| crystal | space group | system | theory | remark | result |
|---|---|---|---|---|---|
| a-SiO2 with OH coverage of 4.1 nm⁻² | - | surface O atom (bonded to H and Si, and to Mg of the adsorbate; 0.4 Å below the adsorbate-free surface's top heavy atom; one of 2 alike) beside intact adsorbed MgCp2, adsorbate coverage of 0.69 per nm² | r²SCAN on r²SCAN+rVV10 geometries | one small patch, and a learned potential made the glass; the surface is metastable, as it has a lower form; partly dissociated, with a bond stretched by over 18% | initial-state Bader charge of O (no core hole) -1.53 e; QTAIM charge of O in the presence of the core hole, including the hole's charge -0.93 e; spread of initial-state O 1s binding-energy shifts over like sites (maximum minus minimum) 0.09 eV |
| aluminum on the indium site near the interface of a-Al2O3 on a-In3GaZn2O8 | - | at a depth of 2.3 Å in amorphous In3GaZn2O8 from interface 1, 5-fold coordinated by O | TASK | one site in one model; one charge is only metastable; the glass itself may hold the carrier; involves a charge at which the stack's own anions bond to each other; the same calculation in HSE06 missed its lab check | defect level (+2/+1) above EV of a-In3GaZn2O8 -0.21 eV; defect level (+2/0) above EV of a-In3GaZn2O8 -0.17 eV |
| F-substituted fluorinated rutile GeO2(110) (0.9 O/nm² replaced, 2 F per O, starting from 5.6 terminal and 5.6 bridge-bonded F/nm²) | - | reaction O(surface) + 2 HF(g) → 2 F(surface) + H2O(g), simulation cell with a 1.07 nm² cross-section parallel to the surface | r²SCAN+rVV10 | not checked against measurements; a rebuilt layer, which a real surface needn't reach; sensitive to the slab's thickness | integral reaction energy at this coverage, averaged from zero coverage 0.04 eV |
| Si(111), with one CH3 on each top Si atom | - | etch step (*Si)3Si(CH3) + HF(g) + HF(g) → (*Si)3SiF + CH4(g) + HF(g) (HF replacing CH3, with a second HF as the proton's relay), 1.15 nm² cell | transition-state theory on HSE06-D3(BJ)//r²SCAN+rVV10 | r2SCAN+rVV10 missed its lab check on barriers; a lower path may exist | common logarithm of the rate coefficient in s⁻¹ for crossing the barrier from the adsorbed state at 25 °C -24.9; common logarithm of the rate coefficient in s⁻¹ for crossing the barrier from the adsorbed state at 250 °C -9.4; common logarithm of the rate coefficient in s⁻¹ for crossing the barrier from the adsorbed state at 600 °C -1.3 |
| 4H-carborundum | - | rhenium atom occupying a silicon lattice site, 4H polytype, charge +1, spin 1, on the quasi-cubic site of Si, about C3v symmetry, nucleus: C with 4 Si at 1.87 to 1.90 Å, 4.75 Å from the atom with the most spin, mean of 6 alike | PBEsol on HSE06 geometries | - | ¹³C isotropic hyperfine parameter a_iso 1.92 MHz; dipolar ¹³C hyperfine coupling constant T (A∥ = a_iso + 2T) 0.28 MHz; net unpaired spin inside the atomic Voronoi polyhedron 0.004 electrons |
| Co(CO)4(ads) on (Al,Co)-terminated CoAl(110) with H preadsorbed at 4.4 nm⁻² | - | 0.91 nm² of surface per periodic cell | optB88-vdW//rev-vdW-DF2 | the same calculation in rev-vdW-DF2 missed its lab check on clean surfaces; it may split as it lands; an adsorbed state may be short-lived | adsorption energy relative to that on the clean surface (positive = destabilized) 0.10 eV |
| w-aluminium nitride | - | calcium-hydrogen pair (Ca_Al–H_i), charge +1, spin 1/2, about C1 symmetry, nucleus: Al with 4 N at 1.86 to 1.90 Å, 1.9 Å from the atom with the most spin | HSE06 | the isotropic part lacks core polarization | isotropic ²⁷Al HFCC -28.1 MHz; ²⁷Al anisotropic hyperfine constant b (A∥ = a + 2b) 0.91 MHz |
| the first transition state in the aqueous cleavage of the Zr-N bond of Zr(OH)3-NH2 (a cluster model of the oxidised surface of a nitride of Zr) by F⁻ | - | 3 further explicit waters, etchant at 1 mol/L, a path on which the metal first binds the new group; at this point: Zr-F forms | B3LYP-D4/C-PCM | - | modulus of the imaginary frequency ωi 92 cm-1; angle between the forming bond and the leaving-group bond 65 deg |
| an extra Ir atom in organosilicate glass (SiCOH) with one methyl group to three Si | - | charge 0, mean over cells' lowest sites | HSE06 on r²SCAN geometries | not checked against measurements; the glass is a bond-switching model | formation energy with μ_Ir set to the energy of an isolated Ir atom -2.65 eV |
| carbon (C) | Fd-3m | In_C at the (111) intrinsic stacking fault, 0 charge state, its own carrier present, heavy-doping regime | r²SCAN | - | μ(In) at the nearest site to the fault plane 0.11 μB; μ(In) far from the fault 0.12 μB |
| shorted Hf0.5Zr0.5O2-based FeCAP (Pca21 phase, (001) orientation) with CoSi2(001) electrodes terminated by silicon | - | 8 cation planes thick, ordered alloy, fluorite-type CoSi2 strained to fit the film, abrupt single-domain model, polarization counted from cubic fluorite, with 1/2 H added for each outermost cation at its top interface | LDA on r²SCAN+rVV10 geometries | not checked against measurements; the electrode is strained by up to 5.1% | ΦBn(P↑) − ΦBn(P↓), averaged over both interfaces -0.17 eV; energy difference between polarization states (up minus down) 0.50 J m-2 |
| hydroxylated monoclinic HfO2(001), with 7.6 bridging OH per nm², then modified (added HCl: 5.7 per nm²) | - | recoil ejection of H2O from the surface, kick along the outward normal to the group H2O as a whole, which has 1 O-Hf bond to the surface and whose O lies 1.14 Å below the highest atom, 1.06 nm² cell at 0 K | r²SCAN | - | length of the O-Hf bond anchoring it to the surface prior to recoil 2.26 Å; group-internal mean O–H bond length, pre-kick 0.98 Å; pre-recoil total Bader charge of the fragment 0.00 e; QTAIM charge of the kicked O atom prior to the kick -1.33 e; mean Bader charge ⟨q_Hf⟩ of its bonding partners before the recoil 2.63 e |